First-principles data

| compound | symmetry | system | theory | remark | result |
|---|---|---|---|---|---|
| a-InGaZnO4 at a low density of 5.24 g/cm³ | - | In atom (bonded to 5 O; 3.39 Å from the defect) at interstitial H (charge -1; as H on metal; nearest metals In at 1.8 Å, In at 2.9 Å, Zn at 3.3 Å, In at 3.4 Å and Zn at 3.5 Å) | LAK on r2SCAN geometries | such values missed their lab check, which had only other elements; a learned potential made the glass; usually not the lowest form at this charge | ¹¹⁵In quadrupolar coupling constant C_Q -166 MHz |
| an adatom of Mo on free-standing monolayer 2H-MoSe2 | - | - | rev-vdW-DF2 | the same atoms are lower as another defect; not checked against measurements | binding energy of the free neutral atom to the sheet (positive if bound) 1.15 eV |
| Ru(0001), with a quarter layer of O in hcp hollows (2×2) | - | Cl atom (bonded to 3 Ru of the surface) of reacted BCl3 (split into BCl2 (on O and Ru) and Cl (on Ru)), coverage 0.99 per nm² | r2SCAN ΔSCF on r2SCAN+rVV10 geometries | its lab check passed, but had no case like this; other products may be lower | EB(Cl 2p3/2) (EF = 0, calibrated to one experimental line) 198.77 eV |
| a-SiO2 (4.1 OH/nm²) | - | reaction O-[C3H9Si]* + Ru(dmpd)2 → O-Ru(dmpd)* + [C3H9Si]dmpd (Ru(dmpd)2 = bis(2,4-dimethylpentadienyl)ruthenium) at a full inhibitor layer of (dimethylamino)trimethylsilane (bound by SiMe3(NMe2) + H* → SiC3H9* + C2H7N; 2.8 per nm²), less one molecule per cell,, 1.45 nm² slab cell, gas phase at 10 Pa | transition-state theory on r2SCAN+rVV10 | not checked against measurements; from a constrained structure, not a true saddle; one patch of a glass that a learned potential made; the slab has a lower form; with estimated vibrations | log₁₀ of the Arrhenius prefactor for the surface reaction starting from the adsorbed state, in s⁻¹, at 250 °C 13.9; log10 k_fwd (k_fwd in s⁻¹, adsorbed reactant) at 250 °C -13.6 |
| Zn(C2H5)_ads + MoOF4_ads → Zn(C2H5)F_ads + MoOF3_ads over Mo(110) | - | - | harmonic transition-state theory on rev-vdW-DF2 | this method missed its lab check on barriers; only an estimate, as no saddle converged | log10(kf/s⁻¹) at 200 °C, per site at unit coverages 2.9; log10(kf/s⁻¹) at 300 °C, per site at unit coverages 4.7; log10(kf/s⁻¹) at 400 °C, per site at unit coverages 6.0; log10(k_rev/s⁻¹) at 300 °C, per site at unit coverages 3.6 |
| SiC | F-43m | Frank partial of vacancy type, Burgers vector 1/3⟨111⟩, line along ⟨110⟩, fault plane (111), lowest core structure found, dipole array with cores 13 Å apart | r2SCAN meta-GGA | not checked against measurements; the cell has little or no gap, so it may not be converged | shortest Si–C bond in the Si dislocation core 1.82 angstrom; length of the most extended silicon–carbon bond at the silicon core 2.11 angstrom; minimum Si-Si bond length at the Si core 2.36 angstrom; d_max(Si–Si) at the Si core 2.47 angstrom |
| monoclinic HfO2 | P21/c | Zr on Hf's site next to a vacancy of O, charge +2, on the O site with 3 Hf at 2.04 to 2.14 Å, atom: Hf with 6 O at 2.02 to 2.15 Å, 2.3 Å from the defect | HSE06 ΔSCF on r2SCAN geometries | such values missed their lab check, which had only other elements; the frozen core may make Hf's shifts 10 to 20% too large | Hf 4f binding energy shift with respect to the pristine bulk 0.58 eV |
| gaseous NbO(OMe)2 | - | name: dimethoxooxoniobium | ωB97X-D3(BJ) | - | Hirshfeld charge on Nb 0.84 e; q_Hirshfeld(terminal O on central Nb) -0.45 e; Hirshfeld fragment charge of each methoxido ligand -0.20 e; spin population (Hirshfeld) of the niobium atom 0.96; Hirshfeld spin population of the monatomic O ligand on the central Nb 0.01; Hirshfeld spin population of each OMe group 0.01 |
| isolated neutral Si–As atom pair | - | lowest potential curve found, separated-atom asymptote set to zero | scalar-relativistic LDA | not checked against measurements | interaction energy ΔE_int at 0.5 Å 921.3 eV; interaction energy ΔE_int at 0.6 Å 525.2 eV; interaction energy ΔE_int at 0.7 Å 299.4 eV; interaction energy ΔE_int at 0.8 Å 178.4 eV; interaction energy ΔE_int at 0.9 Å 111.6 eV; interaction energy ΔE_int at 1 Å 72.17 eV |
| amorphous In-Ga-O with In:Ga = 1:2 | - | Ga atom (bonded to 5 O; 3.08 Å from the defect) at an O vacancy holding one H (charge -1; as H on metal; the missing O was bonded to 2 In and 1 Ga; nearest metals Ga at 1.5 Å, In at 2.0 Å, In at 2.4 Å, Ga at 3.0 Å and Ga at 3.4 Å) | HSE06 on r2SCAN geometries | such values missed their lab check; a learned potential made the glass; metals trap two of the electrons, and in HSE06 such forms are almost never as stable as charge +1; the sign means little, as η is near 1 | ⁷¹Ga quadrupole coupling constant (C_Q) -15.5 MHz |
| amorphous In-Ga-O with In:Ga = 1:5 | - | O atom (bonded to 1 In and 2 Ga; 2.64 Å from the defect) at an O vacancy holding one H (charge -1; as H on metal; the missing O was bonded to 3 Ga; nearest metals Ga at 1.6 Å, In at 1.8 Å, Ga at 2.1 Å, Ga at 3.1 Å and Ga at 3.4 Å) | r2SCAN meta-GGA | not checked against measurements; a learned potential made the glass; metals trap two of the electrons, and in HSE06 such forms are almost never as stable as charge +1; without the cell's charged background, about 0.2 eV higher per unit of positive charge; with the core hole its sign may differ | ΔEB(O 1s, initial state) with respect to the pristine-film O average -0.41 eV; initial-state O 1s core-level binding energy shift relative to the same atom in the defect-free structure 0.17 eV |
| Si(111) with a full layer of H, one on each top Si atom | - | etch step (*Si)SiCl3 + HCl(g) → *SiH + SiCl4(g) (HCl breaking the last Si-Si back bond; once the site has reacted with 2 HCl), 1.15 nm² surface cell | HSE06-D3(BJ)//r2SCAN+rVV10 | not checked against measurements; other bonds change too; the product probably lies well above its usual form | overall reaction energy, separated reactants to separated products -0.25 eV |
| anatase titania | - | F–Al defect pair (F_{O}–Al_{Ti}), global-minimum configuration found for each charge state | r2SCAN meta-GGA | not checked against measurements | relaxation volume in charge state 0 -2.8 Å³; biaxial strain coefficient of the formation energy, (001) plane, tensile strain positive, charge state q = 0 21 meV/%; strain sensitivity of the defect formation energy under [100] uniaxial tensile stress, signed minimum over orientations (q = 0) 3 meV/%; rate of change of the formation energy with uniaxial-stress tensile strain along [100], q = 0, highest value over orientations 14 meV/% |
| h-boron nitride | - | substitutional Br on the N site, atoms exchanged with reservoirs of the pure elements | HSE06 hybrid DFT | not checked against measurements | defect formation enthalpy with the Fermi energy at midgap 8.96 eV; most stable charge state with the Fermi level at midgap 0.00 e; defect formation energy ΔHD,q (q = +2, EF = EV) 4.58 eV; defect formation energy ΔHD,q (q = +1, EF = EV) 6.63 eV; defect formation energy ΔHD,q (q = 0, EF = EV) 8.96 eV; defect formation energy ΔHD,q (q = -2, EF = EV) 18.69 eV |
| gas-phase reaction SiH3(NEt2) → SiH3(NHEt) + C2H4 | - | - | CCSD(T)//PBE0-D3(BJ) | not checked against measurements | one-step activation enthalpy at 298 K 285.9 kJ mol⁻¹ |
| an interstitial N2 molecule in amorphous In-Ga-Zn oxide (In:Ga:Zn = 3:2:1) | - | at a site beside a void where it rests at charge 0 as an N2 molecule, with N bonded to no metal, and N bonded to In at 2.63 Å, Fermi level at the conduction band minimum, against N2 gas | HISS | a learned potential made the glass; not checked against measurements; without dispersion; one site in one model | E_form, charge state 0 1.14 eV |